Calculated properties

Crystal & Symmetry & Case & Functional & Result \\
\hline
monoclinic TaNbGe2As6 & C2/m & - & r2SCAN+rVV10 & density 7.08 g/cm³; energy above competing phases 64 meV/atom; cohesive energy 4.48 eV/atom; states at Fermi level 0.05 per eV per atom \\
Sc2W3N6 & P63/mmc & - & DFT (r2SCAN) & magnetic moment 0.0 μB/atom \\
tetragonal V2CoH6 & I4/mmm & - & DFT (r2SCAN) & shear modulus 56 GPa; Young's modulus 147 GPa \\
orthorhombic BiRh3S6 & Pnma & - & r2SCAN+rVV10 & density 6.49 g/cm³; energy above competing phases 59 meV/atom; cohesive energy 4.39 eV/atom; states at Fermi level 0.06 per eV per atom \\
BaTm2O4 & Pnma & - & DFT (r2SCAN) & electronic permittivity by r2SCAN 3.99 \\
monoclinic CuNiRu2O6 & Pc & - & r2SCAN+U & formation energy -1.1 eV/atom \\
LiNbO3-type ZnSnO3 & R3c & - & r2SCAN+rVV10 & formation energy -1.8 eV/atom \\
rhombohedral Y3ScO6 & R-3 & - & DFT (r2SCAN) & shear modulus 68 GPa; Young's modulus 179 GPa \\
tetragonal NbWO4 & I4_1md & - & r2SCAN+U & shear modulus 78 GPa; Young's modulus 210 GPa \\
CrWO3 & R-3 & (01-12) surface & r2SCAN+U & ionization potential 4.5 eV \\
BeGeW2Te6 & P-1 & - & r2SCAN+rVV10 & volume 27 Å³/atom \\
monoclinic Y2Zr4O11 & C2/m & - & hybrid DFT (HSE06) & calculated least direct gap 5.21 eV; calculated band gap with spin-orbit coupling 5.12 eV \\